DFT results

Formula  Symmetry  Case  Method  Remark  Result
pristine InAs(110)  -  C atom (in C2H5; bonded to 3 H and C) of the adsorbed product of the step ZnEt2 → ZnEt* + Et*, adsorbate coverage of 0.64 per nm²  HSE06 ΔSCF on r²SCAN+rVV10 geometries  its lab check passed, but had no case like this; the product may have lower forms  C 1s BE (vs. E<sub>vac</sub> of the adsorbate-free surface, one-point calibration to experiment) 289.04 eV
C-type yttrium(III) oxide  -  aluminum-for-yttrium substitution paired with a vacant oxygen site, charge +2, C1 symmetry, atom: the defect's Al, with 4 O as neighbours  r2SCAN  the structure may be metastable in r2SCAN  highest single-atom vibrational wavenumber with all other atoms frozen 501 cm-1; single-atom vibrational frequency along the axis of intermediate stiffness with all other atoms frozen 472 cm-1; Einstein-oscillator wavenumber ν̃_E for one atom vibrating along its axis of smallest force constant in an otherwise rigid lattice 382 cm-1
Ag at the coincidence interface of Mo(110) with Si-terminated 3C-SiC(111)  -  substituting for Mo 1.0 Å from the interface plane, one solute atom per 0.84 nm², matched at 6:5 surface cells, rotated by 19.5°, SiC strained by 2.3% and 0.2%  r2SCAN  not checked against measurements; an idealized interface, with no sites tried inside the SiC  segregation energy relative to a substitutional site in bulk Mo (negative = favorable segregation) -0.71 eV
TiCl<sub>4</sub>* dissociation to TiCl<sub>3</sub>* + Cl* on the (110) face of Al-terminated Al<sub>3</sub>Ti carrying 3.6 CH<sub>3</sub>CH(CH<sub>2</sub>)CH<sub>3</sub> per nm²  -  surface cell area 1.4 nm²  rev-vdW-DF2  this method missed its lab check on clean surfaces' barriers; the layer rearranges into a higher form than its reference, and a lower one may exist; getting through the layer probably has a higher barrier; it binds differently on the clean surface  ΔΔE_TS (covered − clean, each vs. gas phase) 2.11 eV
the reaction CF2O* → CFO* + F* on Ir(100)  -  -  r²SCAN+rVV10//rev-vdW-DF2  the same calculation in rev-vdW-DF2 missed its lab check  barrier height from the adsorbed reactant to the transition state 0.03 eV; apparent activation energy relative to the gas-phase reactant -0.86 eV
single Ir adatom at a triangular-microfacet step edge (B step) on the (111) face of Pd  -  -  transition-state theory on PBEsol  the same calculation in r2SCAN+rVV10 missed its lab check on barriers; the adatom is metastable, as it's lower once it enters or rearranges the surface; only a scale, as the barrier is under 3 kT  adatom jump rate per path on the terrace at 25 °C 1.1e+11 s⁻¹; adatom jump rate per path on the terrace at 100 °C 2e+11 s⁻¹; adatom jump rate per path on the terrace at 250 °C 4e+11 s⁻¹; adatom jump rate per path on the terrace at 400 °C 5.8e+11 s⁻¹
pre-reaction complex of the gas-phase protolysis MoF<sub>5</sub> + HCOOH → Mo(HCOO)F<sub>4</sub> + HF  -  doublet spin state  PW6B95-D3(BJ)//ωB97X-D3(BJ)  not checked against measurements  enthalpy change from the free reactants at 298 K -107.5 kJ/mol
MoO<sub>2</sub>Br<sub>2</sub>(ads) on CH<sub>3</sub>-precovered Mo(321) with a CH<sub>3</sub> areal density of 7.2 × 10^14 cm⁻²  -  surface cell area 1.11 nm²  r²SCAN+rVV10//rev-vdW-DF2  the same calculation in rev-vdW-DF2 missed its lab check on clean surfaces; the layer rearranges into a higher form than its reference, and a lower one may exist; the search may have missed a lower arrangement of the layer  ΔE<sub>ads</sub> (negative for stable adsorption) -4.20 eV
wurtzite gallium mononitride  -  beryllium-for-gallium substitution paired with a fluorine-for-nitrogen substitution, defect charge +1, Cs point symmetry  PBEsol at r²SCAN's lattice  -  average distance between the defect Be atom and 3 neighboring N atoms 1.711 Å; average distance between the defect F atom and 3 neighboring Ga atoms 2.127 Å
free-standing (100) slab of polar orthorhombic (Pca21) HfO<sub>2</sub> with 6 cation layers  -  clean 1×2 slab, polar direction c, 1 V_O and 1 substitutional Ba on Hf sites per 51 Å² cell, dopants in cation layer 2 (surface = 1)  r²SCAN+rVV10  this method missed its lab check; includes a lasting rearrangement of the host  E<sub>seg</sub>(Ba) from mid-film, negative when favorable -0.723 eV per Ba
amorphous In-Ga oxide (In:Ga = 1:5)  -  O atom (bonded to 1 In and 2 Ga; 3.59 Å from the defect) at interstitial H (charge -1; as a hydroxyl; nearest metals Ga at 2.3 Å, Ga at 2.8 Å, Ga at 2.8 Å, Ga at 2.8 Å and Ga at 3.2 Å)  r2SCAN  such values missed their lab check; a learned potential made the glass; the structure isn't a minimum in HSE06; metals trap two of the electrons, and in HSE06 such forms are almost never as stable as charge +1  C_Q(¹⁷O) 5.48 MHz; quadrupole asymmetry parameter η 0.81
GaAs (gallium monoarsenide)  F-43m  substitutional Si on the Ga site at the Ga-core vacancy-type Frank partial, partial with b = 1/3⟨111⟩ bounding a (111) stacking fault, ξ ∥ ⟨110⟩, lowest-energy core of those found, 1 defect per 16.0 Å of line length  r2SCAN  not checked against measurements; includes the potential of a charged line, which depends on the cell  charge transition level ε(+1/-1) at the dislocation core, relative to the bulk VBM 0.65 eV